Calculated properties

1. HfO2 [Pca21], Ti on Hf's site next to Zr on Hf's site, charge +1, spin 1/2, about C1 symmetry, nucleus: Hf with 7 O at 2.02 to 2.22 Å, 3.16 Å from the atom with the most spin: HSE06 (remark: a lower, rearranged state exists; the electron may be partly the host's own) atomic spin population (Voronoi partitioning) -0.005 electrons, atomic d spin population ρd (PAW sphere) -0.004 electrons
2. additional CH3 on Rh(211) already covered with 7.5 CH3/nm², simulation cell of 1.07 nm² in the surface plane: r2SCAN+rVV10//rev-vdW-DF2 (remark: the same calculation in rev-vdW-DF2 missed its lab check on clean surfaces; the slab's lower magnetic state isn't used) chemisorption or physisorption energy (negative if bound) -1.25 eV, adsorption energy relative to that on the clean surface (positive = destabilized) 1.15 eV
3. wurtzite AlN [P63mc], defect pair of a Zn-for-Al substitution and a Zr-for-Al substitution, charge -1, spin 1/2, about Cs symmetry, nucleus: Al with 4 N at 1.87 to 1.88 Å, 2.95 Å from the atom with the most spin, mean of 2 alike: PBEsol on HSE06 geometries (remark: the isotropic part lacks core polarization) isotropic hyperfine parameter a for ²⁷Al 16.9 MHz, ²⁷Al dipolar hyperfine coupling b (A∥ = a_iso + 2b) 0.72 MHz
4. Ru(CH3C(O)CHC(CH2)O)(acac)2 adsorbed on Al/Ru-terminated RuAl(110), acac: acetylacetonate: rev-vdW-DF2 r_max(Ru–O), adsorbate-internal bonds 2.08 Å, r_max(C–O), adsorbate-internal bonds 1.40 Å
5. amorphous Ir65Ta35, melt-quenched, atoms at rest: LDA + Kubo-Greenwood on PBEsol geometries (remark: the same calculation in r2SCAN missed its lab check on glasses; a learned potential made the glass) residual electrical resistivity 182 μΩ cm
6. on Ir(100), the step Ir(cyclo-CCHCHCHCH)(CO)2(a) → Ir(CO)2(a) + cyclo-CCHCHCHCH(a): harmonic transition-state theory on rev-vdW-DF2 (remark: this method missed its lab check on barriers; an adsorbate's ring lies on the surface, and has nearly left its metal) log10(kf/s⁻¹) at 200 °C 5.3, log10(kf/s⁻¹) at 300 °C 6.7, log10(kf/s⁻¹) at 400 °C 7.6
7. mono-Cl-terminated Si(100)-(2×1) (one Cl bonded to each dimer atom), etch step Cl(g) → Cl (on its neighbour Si), with the surface's Si-Si parted (the first reaction of Cl• near the Si-Si dimer bond of (*O)(*Si)(*SiCl)SiCl; O inserted in one of its back bonds), lateral cell area of 1.18 nm²: r2SCAN+rVV10 d(Si–Cl) of the new bond in the product 2.10 Å
8. α-quartz SiO2(0001) with 9.7 geminal silanols per nm², after 9.7 exchanges per nm² of OH for Cl, one impact of a neutral 50 eV Ar atom, incident along the normal, aimed at a point 0.1 Å from the highest Si atom, on a line that passes 1.31 Å from Cl 1.5 Å above the top and 0.10 Å from Si at the top, slab at 0 K, depths below the host's highest atom, negative above it: r2SCAN molecular dynamics (remark: one trajectory, not a mean) r(projectile–nearest atom) at t = 0.8 fs 3.66 Å, r(projectile–nearest atom) at t = 5 fs 3.06 Å, r(projectile–nearest atom) at t = 9.2 fs 2.50 Å, r(projectile–nearest atom) at t = 13.4 fs 2.01 Å, r(projectile–nearest atom) at t = 17.8 fs 1.74 Å, r(projectile–nearest atom) at t = 23.7 fs 1.80 Å
9. gaseous WCl5(NEt2), name: pentachloro(diethylamido)tungsten: binary-encounter-Bethe (BEB) theory on G0W0 levels//ωB97X-D3(BJ) (remark: not checked against measurements) total electron-impact ionization cross section at 70 eV 36.6 Å², total electron-impact ionization cross section at 100 eV 35.1 Å², total electron-impact ionization cross section at 200 eV 27.3 Å², total electron-impact ionization cross section at 500 eV 15.7 Å², total electron-impact ionization cross section at 1000 eV 9.47 Å²
10. hexagonal TaN [P-62m], vacancy-assisted Be migration, substituting for Ta, as a complex with a vacant Ta site: RPBE on r2SCAN geometries (remark: not checked against measurements; activation energies built on it missed their lab check) activation energy for migration in the [001] direction 4.31 eV, upper bound on the migration barrier for three-dimensional diffusion 4.31 eV, peak energy of the highest impurity–vacancy exchange step, measured from the most strongly bound impurity–vacancy pair 2.64 eV
11. bare (010) face of beta-Ga2O3, C atom (bonded to 2 O and C, and to O of the surface) of intact adsorbed acetic acid, coverage = 0.73/nm2: r2SCAN ΔSCF on r2SCAN+rVV10 geometries (remark: not checked against measurements; the surface is metastable, as it has a lower form; at best metastable, as a reacted form is lower; a bond of the surface opens) C 1s core-level shift (CLS) from the line of C with bonds to 2 O and to C in gas-phase AcOH -0.53 eV, ΔBE_initial-state(C 1s) vs. C bonded to 2 O and C in AcOH(g) 1.53 eV, C 1s final-state shift vs. C with 2 O and one C as nearest neighbors in AcOH vapor -2.06 eV
12. the reaction Zr(CH3)2Cp2* → Zr(CH3)2(Cp)* + (Cp)* on Si-terminated ZrSi2(021) (axes c < a < b): rev-vdW-DF2 (remark: this method missed its lab check; the path may rise further; only an estimate, as no saddle converged) reaction barrier measured from the adsorbed reactant 2.13 eV, transition-state energy relative to the gas-phase reactant 0.89 eV